According to RPA@r2SCAN, CsCuC2 (cesium copper carbide) [P4/mmm] has a formation energy of 0.18 eV atom⁻¹.

Experimentally, unstrained VC0.5 (alloy, orthorhombic, Pbcn) has a band gap of 0 eV (a metal, no gap). According to MS-PBEl, divanadium carbide [I4/mcm] (using the V2B cell parameters) has a computed band gap E_g of 0.00 eV.

According to HSEsol, CuAuAl2Se4 [I-4] has a computed band gap E_g of 1.67 eV.

At the r2SCAN+rVV10 level, intermetallic Hf5MoCo4 [P4/mmm] (+1.5% [100]/[001] shear strain) shows a magnetic moment of 0.33 μB/atom.

According to PBEsol, palladium monogermanide [P63/mmc] has a formation energy of -0.40 eV atom⁻¹.

According to r2SCAN, Lu2BiO2 (lutetium bismuth oxide) [I4/mmm] (under 16 GPa pressure) has an average DOS within approximately ±0.2 eV of the Fermi level of 0.103 states/eV per atom.

At the PET-OMAD-S (machine-learned potential) level, Be2S4TeZn3 [R3m] (remark: without LO-TO splitting) shows a highest phonon wavenumber at q = 0 (without LO–TO splitting) of 612 cm⁻¹.

At the MS-B86bl level, Zn2CrAl3O8 (zinc chromium aluminum oxide) [R-3m] shows a CBM effective mass of 1.09 mₑ.

At the r2SCAN level, Br2ClRb3 [P-3m1] shows a hole eff. mass (directional harmonic avg.) of 1.985 mₑ, an isotropic shear modulus μ (Hill approximation) of 7.45 GPa, a Hill Young's modulus E_H of 19.14 GPa, an elastic modulus C11 of 24.35 GPa and an elastic modulus C12 of 8.16 GPa.

At the MACE-MPA-0+D3(BJ) (machine-learned potential) level, BaAl2SnO6 [R-3] shows a volume per atom of 14.5 Å³/atom.

According to HSE06, MgCd2Zn4Te7 (magnesium cadmium zinc telluride) [R3m] has a computed band gap E_g of 1.77 eV.

According to rMS-RPBEl, Ca3MgB16 [Pm] has an average DOS within approximately ±0.4 eV of the Fermi level of 0.023 states/eV per atom.